First-principles data

* gas-phase reaction Y(tBu)3 → YH(tBu)2 + Me2C=CH2: transition-state theory on PBE0-D3(BJ) (remark: not checked against measurements; the saddle lies below the separated products) log10 of the high-pressure rate constant in s⁻¹ (200 °C) 6.9, log10 of the high-pressure rate constant in s⁻¹ (300 °C) 8.0, log10 of the high-pressure rate constant in s⁻¹ (400 °C) 8.8
* *SiH3Cl → *SiH2Cl + *H over Mo(110): r2SCAN+rVV10//rev-vdW-DF2 (remark: the same calculation in rev-vdW-DF2 missed its lab check; it probably has a faster way to split; no saddle, as the path falls straight to the products) energy of the proposed path's top above the adsorbed reactant 0.09 eV, energy of the proposed path's top relative to the gas-phase reactant -2.75 eV
* reaction Ru(EtCp)2* → Ru(cyclo[C(CHCH3)CHCHCHCH])(EtCp)* + H* on Ru(0001) precovered with 5.0 O per nm², surface cell area 1.59 nm²: harmonic transition-state theory on r2SCAN+rVV10//rev-vdW-DF2 (remark: the same calculation in rev-vdW-DF2 missed its lab check on clean surfaces' barriers; the barrier may be too high, as the path starts above the reactants' lowest state; any barrier to entering the layer is left out; may be too fast, as any rise to the separated fragments isn't counted) log10 of the reaction probability per collision from the gas (300 °C, if the layer doesn't block it) 0.0
* α-cristobalite SiO2(101) slab bearing 4.9 single silanols (≡Si-OH) per square nanometer of surface, band of the Si-H stretch of SiH2 bonded to two O (2 modes per cell) at the reacting site after the step O-SiH2I* + H2O → O-SiH2(OH)* + HI (earlier: SiH2I2 binds at O-H and loses I as HI), cell area 1.6 nm²: r2SCAN+rVV10 (remark: such values missed their lab check in r2SCAN+rVV10; the product may have lower forms) harmonic wavenumber of the band's lowest mode 2245 cm-1, harmonic wavenumber of the band's highest mode 2265 cm-1
* wurtzite Al0.67Sc0.33N with B on 12.5% of the cation sites, stress-free, one quasi-random Al26Sc16B6N48 cell: LDA longitudinal sound speed along c at open circuit 7.83 km/s
* missing Mo atom next to an adsorbed H atom in unsupported monolayer 2H-MoS2: r2SCAN+rVV10 (remark: such values missed their lab check) transition level above valence band (-1/-2) 2.03 eV, transition level below conduction band (-1/-2) -0.26 eV, transition level relative to the vacuum level (-1/-2) -4.13 eV
* bare monoclinic WO3(001), ordered monolayer of the sulfonic acid C18H38O3S (R-SO3H → RSO3* + H*, R = octadecyl, H* on a surface anion): optB88-vdW on rev-vdW-DF2 geometries (remark: this kind of calculation missed its lab check; at one density or more, protons moved, so the layer isn't quite the equation's product) packing density with the lowest energy per molecule (out of 1.84 and 3.69) 3.69 molecules/nm²
* interstitial H2 molecule in a-InZnO with In:Zn = 1:3: r2SCAN (remark: a learned potential made the glass; not checked against measurements) standard deviation over sites beside voids of the lowest single-hop barrier (charge 0, from H2 to one H on metal and a hydroxyl) 0.16 eV, standard deviation over sites beside voids of the lowest single-hop barrier (charge 0, H2 moves to another place) 0.53 eV
* β-Si3N4(0001) precovered with 6.0 F nm⁻² and 6.0 NH nm⁻², with a further 1.3 HF nm⁻² adsorbed, reaction HF(g) → HF(surface, split or whole), 1.50 nm² surface cell: RPBE//r2SCAN+rVV10 (remark: not checked against measurements; a rebuilt layer, which a real surface needn't reach) mean reaction energy (from zero up to this coverage) -0.67 eV, mean reaction energy (from 0.7 per nm² up to this coverage) -1.32 eV
* gas-phase abstraction Pt(MeCp)(CH3)3 + OH → Pt(cyclo[C(CH2)CHCHCHCH])(CH3)3 + H2O: PW6B95-D3(BJ)//ωB97X-D3(BJ) (remark: the same calculation in ωB97M-V missed its lab check on transition metals' reaction enthalpies) reaction enthalpy at 298 K -109.3 kJ/mol
* NiCl2 bulk phase (R-3m), etch reaction NiCl2(s) + 2 CF3COOH(g) → Ni(CF3COO)2(g) + 2 HCl(g): r2SCAN+rVV10 (remark: another spin state is close in energy) overall reaction energy per atom removed 2.96 eV
* Hf-alloyed SrTiO3 perovskite with 1 Hf on the Ti sublattice per 4 formula units, (001) epilayer with +2% biaxial strain, sp. gr. P1: PBEsol (remark: not checked against measurements; for one orientation of the dopants) strain energy relative to the stress-free cell 43.8 meV per formula unit, mean in-plane stress (positive if tensile) 4.4 GPa
* amorphous In-Ga oxide (In:Ga = 1:2), Ga atom (bonded to 4 O; to 5 O without the defect; 2.64 Å from the defect) at interstitial H (charge +1; as a hydroxyl; nearest metals Ga at 2.5 Å, Ga at 2.6 Å, In at 2.7 Å, Ga at 2.7 Å and In at 2.9 Å): r2SCAN (remark: not checked against measurements; a learned potential made the glass; includes a lasting rearrangement of the glass; without the cell's charged background, about 0.2 eV higher per unit of positive charge; with the core hole its sign may differ) initial-state Ga 1s binding-energy shift (relative to its element's mean in the defect-free film) 0.26 eV, initial-state Ga 1s binding-energy shift (relative to the same atom without the defect) 0.26 eV
* bare, unpassivated (-111) surface of the monoclinic polymorph of HfO2, surface Hf atom (bonded to 6 O, and to Cl of the adsorbate; 0.9 Å below the adsorbate-free surface's top heavy atom) beside the adsorbed product of the step SiMe3Cl → SiMe3* + Cl*, at a coverage of 0.76/nm²: r2SCAN on r2SCAN+rVV10 geometries (remark: the product may have lower forms) Bader charge of Hf (ground state) 2.64 e, Bader charge of Hf (with the core hole, counting its charge) 2.75 e
* amorphous In-Ga-Zn oxide (In:Ga:Zn = 10:1:1), In atom (bonded to 6 O; 3.31 Å from the defect) at an O vacancy (charge +2; the missing O was bonded to 4 In; nearest metals In at 2.1 Å, In at 2.3 Å, In at 2.7 Å, In at 2.9 Å and In at 3.2 Å): LAK on r2SCAN geometries (remark: such values missed their lab check, which had only other elements; a learned potential made the glass; the sign means little, as η is near 1) quadrupole coupling C_Q of ¹¹⁵In 73 MHz
* interstitial H in amorphous In-Ga-Zn oxide (In:Ga:Zn = 5:1:6), 162-atom sample no. 3: HSE06 + transition-state theory with r2SCAN prefactors (remark: a learned potential made the glass; the activation energy is too high, to judge by measurements) activation energy of the defect's diffusivity (charge +1, 100 to 400 °C) 1.26 eV, log10 of the diffusivity's Arrhenius prefactor in cm²/s (charge +1, 100 to 400 °C) -1.2
* Mo-Al compound Mo3Al (Pm-3n), substitutional N (N_Mo) in the off-centre configuration: PBEsol + defect scattering theory (remark: not checked against measurements; another form has nearly the same energy) residual resistivity in the dilute limit 41.7 μΩ cm per at.%
* amorphous InGaZnO4 quenched at 270 K/ps, In atom (bonded to 5 O; 3.99 Å from the defect) at an O vacancy (charge 0; the missing O was bonded to 2 In and 1 Zn; nearest metals Zn at 1.7 Å, In at 1.8 Å, In at 2.3 Å, Ga at 3.2 Å and Ga at 3.2 Å): r2SCAN (remark: such values missed their lab check, which had only other elements; a learned potential made the glass) quadrupole coupling C_Q of ¹¹⁵In 202 MHz, field-gradient asymmetry η 0.69
* wurtzite GaN (P63mc), interstitial Au, net spin 0 μB at charge +1 and 1 μB at charge 0, in a metastable form at charge +1: HISS mass-weighted displacement ΔQ between the charge states (+1/0) 5.44 amu^½ Å, largest displacement of an atom between the charge states (+1/0) 0.60 Å
* single Na atom on freestanding monolayer h-BN with a divacancy: RPBE on r2SCAN+rVV10 geometries (remark: not checked against measurements; leaving the opening costs more) barrier to pass through the sheet from where it lands 2.16 eV
* amorphous In-Ga-Zn oxide (In:Ga:Zn = 3:2:1), In atom (with a share of the trapped electrons; neighbours O at 2.11, 2.14, 2.28 and 2.57 Å; nearest metal In at 2.87 Å; 2.08 Å from the defect) at an O vacancy (charge 0; the missing O was bonded to 2 In and 2 Ga; nearest metals In at 2.1 Å, In at 2.1 Å, Ga at 2.1 Å, Ga at 2.4 Å and In at 3.5 Å): r2SCAN (remark: such values missed their lab check, which had only other elements; a learned potential made the glass) quadrupole coupling C_Q of ¹¹⁵In -349 MHz, field-gradient asymmetry η 0.16
* anatase TiO2 with 2 In for Ti and 2 Cl for O in 8 formula units, lowest arrangement found, stress-free, space group Cm, the ideal anatase cell's axes a ≤ b: PBEsol (remark: not checked against measurements; the anatase cell is probably only metastable; includes local shifts around the defects) mean polar displacement of Ti along a 0.000 Å, mean polar displacement of Ti along b 0.256 Å, mean polar displacement of Ti along c 0.026 Å, ionic polarization from formal charges 28.5 μC/cm²
* rock-salt magnesia, Au-for-Mg substitution: DD-RSH-CAM (remark: spin-orbit coupling matters here, and is left out; less sure for a partly filled d or f shell; the host's gap may be too wide; this method missed its lab check) transition level above valence band (0/-1) 4.65 eV, transition level below conduction band (0/-1) 3.88 eV, transition level above valence band (-1/-2) 8.15 eV, transition level below conduction band (-1/-2) 0.37 eV
* otherwise Cl-covered Si(001)-2×1, reaction CH3* + H* → CH4(g) (recombinative desorption) at the two atoms of one dimer (Si-CH3 and Ge-H), 2.36 nm² cell: HSE06-D3(BJ)//r2SCAN+rVV10 with a ωB97M-V cluster correction (remark: r2SCAN+rVV10 missed its lab check on barriers; a higher saddle may lie on the way; other bonds change too; the surface rearranged as it relaxed) activation barrier 2.70 eV, reverse barrier (from the adsorbed products) 1.18 eV
* reaction of Ga(CH3)3 with SiH4 to form Ga(SiH3)(CH3)2 and CH4 in the gas phase: PBE0-D3(BJ)//ωB97X-D3(BJ) (remark: not checked against measurements) activation enthalpy at 298 K (from separated reactants, singlet path) 120.8 kJ/mol
* amorphous Ga-Zn-O with Ga:Zn = 1:1, Ga atom (bonded to 4 O at 1.83 to 1.95 Å), quenched sample no. 1, free of defects: r2SCAN (remark: such values missed their lab check; a learned potential made the glass) quadrupole coupling C_Q of ⁷¹Ga -18.3 MHz, field-gradient asymmetry η 0.86
* Ru at the coincidence interface of Cu(111) with two sheets of graphene, one solute atom per 0.66 nm², matched at 12:13 surface cells, rotated by 16.1°, graphene strained by -1.5% and -1.5%: rev-vdW-DF2 (remark: the same calculation in r2SCAN missed its lab check; an idealized interface, with no sites tried inside the graphene) Rice-Wang change in the work of separation per solute atom (negative if embrittling) (solute on the Cu fracture surface) 0.01 eV
* the second intermediate in the aqueous cleavage of the Mo-O bond of MoO2(OH)-OMoO2OH (a cluster model of MoO3) by HF2⁻, 3 further explicit waters, etchant at 1 mol/L, a path on which the metal first binds the new group; at this point: with the bond whole and a new group other than water on the metal: B3LYP-D4/C-PCM Mo-O distance (bond to the leaving group) 1.920 Å
* isolated system of two neutral boron atoms, spin-polarized (unrestricted), lowest state found: scalar-relativistic r2SCAN net number of unpaired spins (1.2 Å apart) 4, net number of unpaired spins (1.3 Å apart) 4
* polar orthorhombic (Pca21) ZrO2 with Ge on 6.25% of the cation sites and uncompensated vacancies on 1.56% of the O sites, stress-free, one quasi-random Zr30Ge2O63 cell: r2SCAN+rVV10 effective coordination number of Ge 4.1, mean bond length of Ge 1.948 Å, effective coordination number of Zr 6.5, mean bond length of Zr 2.137 Å, effective coordination number of O 3.2, mean bond length of O 2.123 Å
* B–Xe pair (neutral atoms, isolated), spin-polarized (unrestricted), lowest state found: scalar-relativistic r2SCAN net number of unpaired spins (1 Å apart) 3, net number of unpaired spins (1.1 Å apart) 3, net number of unpaired spins (1.2 Å apart) 3, net number of unpaired spins (1.3 Å apart) 3, net number of unpaired spins (1.4 Å apart) 3, net number of unpaired spins (1.5 Å apart) 3
* antipolar orthorhombic (Pbca) Hf0.25Zr0.75O2 with Ce on 6.25% of the cation sites, stress-free, one quasi-random Zr23Hf7Ce2O64 cell: LDA (remark: not checked against measurements) energy relative to the polar Pca21 phase -10.7 meV per formula unit